| Formula | Space group | System | Functional | Remark | Result |
|---|---|---|---|---|---|
| θ-Al2O3 | C2/m, no. 12 | (V_Al–V_O) defect complex, charge +1, spin 1, on the Al site with 4 O at a mean 1.77 Å and the O site with 3 Al at a mean 1.83 Å, about C1 symmetry, nucleus: O with 4 Al at 1.80 to 2.03 Å, 2.63 Å from the atom with the most spin | r2SCAN on HSE06 geometries | - | nuclear quadrupole coupling constant of ¹⁷O -0.87 MHz; site spin magnetisation (Voronoi-cell integration) 0.034 electrons |
| (2×2)-O_fcc/Ir(111) at θ_O = 0.25 | - | C atom (bonded to 3 H and N; one of 2 alike) of intact adsorbed HNMe2, surface coverage 0.98 nm⁻² | PBEsol ΔSCF on r2SCAN+rVV10 geometries | its lab check passed, but had no case like this | binding energy E_b of the carbon 1s level with respect to the Fermi energy after calibration to one experimental line 285.20 eV |